surface-fluorinated α-Al2O3(0001), 10.2 F nm⁻², reaction Al* + 3 F* + 2 Zn(C2H5)2(g) → Al vacancy + AlF(C2H5)2(g) + 2 ZnF(C2H5)(g) at a top Al atom (originally bonded to 3 F and 3 O), on a reconstructed surface, cell area 1.37 nm² by RPBE//r2SCAN+rVV10 (remark: r2SCAN+rVV10 missed its lab check on which materials etch; the starting site has a lower form; the surface has many rebuilt forms, and lower ones may exist) => overall reaction energy, normalised to the number of atoms removed 4.08 eV
wurtzite AlN (P63mc), Cr on Al's site, in its lowest form at each charge by DFT-r2SCAN (remark: not checked against measurements) => P_min (q = +1, EF at VBM), lowest principal value of the elastic dipole tensor Pij (P > 0 for expansion) -1.7 eV, intermediate principal value of the elastic dipole tensor (positive = expansive) for charge state +1, Fermi level at the VBM -1.7 eV, P_max(q = +1, EF = E_VBM), largest eigenvalue of the elastic dipole tensor (positive = expansion) 6.0 eV